With HISS, we obtain for a B–vacancy defect pair (BC–VSi) in 4H-carborundum (on the hexagonal site of Si and the quasi-cubic site of C, net spin 0 μB at charge +3 and 1 μB at charge +2) (remark: it has rearranged away from the named sites; the spin is unsure; may be a broken-symmetry spin state; one charge is never the lowest (negative U)) a ΔQ in the one-dimensional configuration coordinate diagram (+3/+2) of 0.97 amu^½ Å and a largest atom displacement on changing charge state, +3/+2 of 0.14 angstrom.

With DD-r2SCAN, we obtain for a Li–Si defect pair (LiZn–SiGa) in indium gallium zinc oxide in P2/m (with its cations ordered, net spin 1 μB at charge +1 and 0 μB at charge 0) a ΔQ in the one-dimensional configuration coordinate diagram (+1/0) of 4.27 amu^½ Å and a largest atom displacement on changing charge state, +1/0 of 0.34 angstrom.

With HISS, we obtain for Cu on Y's site in cubic Y2O3 in Ia-3 (on the Y site with 6 O neighbours at a mean 2.28 Å, net spin 1 μB at charge +1 and 2 μB at charge 0, in a metastable form at charge +1) (remark: may be a broken-symmetry spin state) a ΔQ in the one-dimensional configuration coordinate diagram (+1/0) of 3.78 amu^½ Å and a largest atom displacement on changing charge state, +1/0 of 0.38 angstrom.

Calculations on W on the Hf site (WHf) in polar orthorhombic hafnium(IV) oxide in Pca21 (net spin 2 μB at charge 0 and 3 μB at charge -1) with DD-r2SCAN yield a ΔQ in the one-dimensional configuration coordinate diagram (0/-1) of 4.32 amu^½ Å and a largest atom displacement on changing charge state, 0/-1 of 0.30 angstrom.

With HSE06, we obtain for a F–Ge defect pair (FN–GeGa) in gallium mononitride (net spin 0 μB at charge +3 and 1 μB at charge +2) (remark: one charge is never the lowest (negative U); the pair isn't bound at some charges) a ΔQ in the one-dimensional configuration coordinate diagram (+3/+2) of 3.96 amu^½ Å and a largest atom displacement on changing charge state, +3/+2 of 0.79 angstrom.

Calculations on a Pt–Se defect pair (PtSi–SeSi) in elemental silicon (net spin 0 μB at charge +2 and 1 μB at charge +1) with HSE06 yield a ΔQ in the one-dimensional configuration coordinate diagram (+2/+1) of 1.66 amu^½ Å and a largest atom displacement on changing charge state, +2/+1 of 0.10 angstrom.

Calculations on interstitial O near the HfO2/Si(001) interface (0.6 Å into the Si from interface 2, the lower (001) face of Si against HfO2, bonded to 2 Si at charge +2, bonded to 2 Si at charge 0) with HSE06 (remark: one site in one model; one charge is only metastable; this method missed its lab check; includes rebonding) yield a ΔQ = (Σ mi ΔR_i²)^½ between charge states +1 and 0 of 16.0 amu^½ Å.

Calculations on the P self-interstitial (P(i)) in gallium monophosphide (net spin 1 μB at charge 0 and 0 μB at charge -1) with HSE06 yield a ΔQ in the one-dimensional configuration coordinate diagram (0/-1) of 6.89 amu^½ Å and a largest atom displacement on changing charge state, 0/-1 of 0.44 angstrom.

With HSE06, we obtain for a missing O atom (VO) in wurtzite beryllium monoxide in P63mc (net spin 0 μB at charge -2 and 1 μB at charge -3) (remark: one charge is never the lowest (negative U)) a ΔQ in the one-dimensional configuration coordinate diagram (-2/-3) of 2.58 amu^½ Å and a largest atom displacement on changing charge state, -2/-3 of 0.63 angstrom.

With r2SCAN, we obtain for a B–C defect pair (BSi–CN) in beta-trisilicon tetranitride in P63/m (on the N site with 3 Si neighbours at a mean 1.73 Å, net spin 1 μB at charge +1 and 0 μB at charge 0) a ΔQ in the one-dimensional configuration coordinate diagram (+1/0) of 2.95 amu^½ Å and a largest atom displacement on changing charge state, +1/0 of 0.57 angstrom.

Calculations on a Ga–vacancy defect pair (GaAl–VO) in α-aluminum(III) oxide in R-3c (net spin 0 μB at charge 0 and 1 μB at charge -1) with HISS yield a ΔQ in the one-dimensional configuration coordinate diagram (0/-1) of 3.01 amu^½ Å and a largest atom displacement on changing charge state, 0/-1 of 0.29 angstrom.

With DD-r2SCAN, we obtain for Pt on the Ti site (PtTi) in rutile titanium(IV) oxide (net spin 1 μB at charge +1 and 0 μB at charge 0) (remark: depends on the cell's size) a ΔQ in the one-dimensional configuration coordinate diagram (+1/0) of 2.41 amu^½ Å and a largest atom displacement on changing charge state, +1/0 of 0.14 angstrom.